Simulation summary

a shorted capacitor of tetragonal (P4mm) PbTiO3 (001) between VN(001) electrodes, 17 cation planes thick, ending in TiO2, rock-salt VN strained to fit the film, abrupt single-domain model by r²SCAN+rVV10 (remark: not checked against measurements; the electrode is strained by up to 5.3%; carriers spilled into the film in r2SCAN+rVV10, so barriers and fields reflect a pinned band edge, not the interface) → out-of-plane zero-field polarization of the structure at the film center 79.0 μC/cm²
wurtzite AlN(0001) film sandwiched between C-terminated TaC(111) electrodes under short-circuit conditions, 8-cation-layer monodomain film, abrupt interfaces, NaCl-type TaC strained to match by r²SCAN+rVV10 (remark: not checked against measurements) → out-of-plane zero-field polarization of the structure at the film center, relative to the layered hexagonal phase 139.2 μC/cm², dielectric displacement at the film centre 143.2 μC/cm², out-of-plane strain at the film centre with respect to bulk constrained to the same in-plane lattice 0.3 %, avg. out-of-plane polar cation–anion offset (bulk) 0.59 Å
T-phase (P4mm) BaTiO3 (001) layer between two grounded Pt (001) contacts, 17 cation planes thick, ending in BaO, at -3% biaxial strain, fcc Pt strained to fit the film, single domain by r²SCAN+rVV10 (remark: not checked against measurements; an interface reacted) → out-of-plane zero-field polarization of the structure at the film center 54.5 μC/cm², dielectric displacement at the film centre 54.9 μC/cm², out-of-plane strain at the film centre with respect to bulk constrained to the same in-plane lattice 0.4 %
a shorted capacitor of tetragonal (P4mm) PbTiO3 (001) between SrO-ended SrRuO3(001) electrodes, 13 cation planes thick, ending in TiO2, cubic perovskite SrRuO3 strained to fit the film, abrupt single-domain model, polarity named as it started by r²SCAN+rVV10 (remark: not checked against measurements; the film lost most of its polarization as it relaxed) → out-of-plane zero-field polarization of the structure at the film center 19.1 μC/cm², out-of-plane strain at the film centre with respect to bulk constrained to the same in-plane lattice -5.1 %
a shorted capacitor of polar (Pca21) Hf0.5Zr0.5O2 (001) between Ti-ended TiN(111) electrodes, 8 cation planes thick, ordered alloy, rock-salt TiN strained to fit the film, abrupt single-domain model, polarization counted from cubic fluorite, with 1/2 N added for each outermost cation at its top interface, polarized toward the top interface by r²SCAN+rVV10 (remark: not checked against measurements; a band edge is near the Fermi level in r2SCAN+rVV10, so carriers may spill into the film) → out-of-plane polarization Pz of the film's central structure, evaluated at zero field with cubic fluorite as the reference 48.6 μC/cm², dielectric displacement at the film centre 47.2 μC/cm²
T-phase (P4mm) PbZr0.5Ti0.5O3 (001) layer between two grounded Pt (001) contacts, 17 cation planes thick, ending in PbO, ordered alloy, fcc Pt strained to fit the film, abrupt single-domain model by r²SCAN+rVV10 (remark: not checked against measurements) → out-of-plane zero-field polarization of the structure at the film center 82.0 μC/cm², dielectric displacement at the film centre 81.2 μC/cm², out-of-plane strain at the film centre with respect to bulk constrained to the same in-plane lattice -0.1 %, avg. out-of-plane polar cation–anion offset (bulk) 0.42 Å
tetragonal BaTiO3(001) film (space group P4mm) between two short-circuited SrO-terminated SrRuO3(001) electrodes, 17 cation-containing layers, TiO2 facing the electrodes, film at -3% equibiaxial strain, cubic SrRuO3 perovskite strained into registry with it, atomically abrupt, monodomain by r²SCAN+rVV10 (remark: not checked against measurements; carriers spilled into the film in r2SCAN+rVV10, so barriers and fields reflect a pinned band edge, not the interface) → out-of-plane zero-field polarization of the structure at the film center 42.4 μC/cm²
a shorted capacitor of wurtzite AlN (0001) between Al(111) electrodes, 8 cation planes thick, fcc Al strained to fit the film, abrupt single-domain model by r²SCAN+rVV10 (remark: not checked against measurements; an electrode reconstructed) → out-of-plane zero-field polarization of the structure at the film center, relative to the layered hexagonal phase 135.6 μC/cm², dielectric displacement at the film centre 135.8 μC/cm², out-of-plane strain at the film centre with respect to bulk constrained to the same in-plane lattice 0.0 %
shorted MIM structure with TiN(001) plates and a (001)-oriented P4mm BaTiO3 insulator, 17 cation planes thick, ending in TiO2, rock-salt TiN strained to fit the film, abrupt single-domain model by r²SCAN+rVV10 (remark: not checked against measurements; the electrode is strained by up to 6.1%; carriers spilled into the film in r2SCAN+rVV10, so barriers and fields reflect a pinned band edge, not the interface) → out-of-plane zero-field polarization of the structure at the film center 27.6 μC/cm², dielectric displacement at the film centre 27.4 μC/cm²
ferroelectric orthorhombic (Pca2_1) Hf0.5Zr0.5O2(001) sandwiched between IrAl(110) electrodes under short-circuit conditions, film thickness 8 cation planes, chemically ordered alloy, CsCl-structured IrAl strained in-plane to match the film, atomically sharp interfaces, single-domain state, P measured from cubic fluorite by r²SCAN+rVV10 (remark: not checked against measurements) → out-of-plane polarization Pz of the film's central structure, evaluated at zero field with cubic fluorite as the reference 56.7 μC/cm², dielectric displacement at the film centre 56.7 μC/cm², out-of-plane strain at the film centre with respect to bulk constrained to the same in-plane lattice -0.2 %, avg. out-of-plane polar cation–anion offset (bulk) 0.29 Å
wurtzite AlN(0001) film sandwiched between Si-terminated NiSi2(111) electrodes under short-circuit conditions, film thickness 8 cation planes, fluorite NiSi2 electrodes strained to the film, sharp interfaces, single domain by r²SCAN+rVV10 (remark: not checked against measurements; the electrode is strained by up to 5.8%; an electrode reconstructed) → out-of-plane zero-field polarization of the structure at the film center, relative to the layered hexagonal phase 137.9 μC/cm², dielectric displacement at the film centre 140.3 μC/cm², out-of-plane strain at the film centre with respect to bulk constrained to the same in-plane lattice 0.3 %
wurtzite Al0.67Sc0.33N(0001) film sandwiched between Ti-terminated TiN(111) electrodes under short-circuit conditions, 8 cation planes thick, ordered alloy with zigzag chains of the rarer cation, rock-salt TiN strained to fit the film, abrupt single-domain model, with 2/3 N added for each outermost cation at its top interface, polarized toward the top interface by r²SCAN+rVV10 (remark: not checked against measurements; the electrode is strained by up to 5.6%) → out-of-plane zero-field polarization of the structure at the film center, relative to the layered hexagonal phase 111.7 μC/cm², dielectric displacement at the film centre 115.0 μC/cm², out-of-plane strain at the film centre with respect to bulk constrained to the same in-plane lattice 0.7 %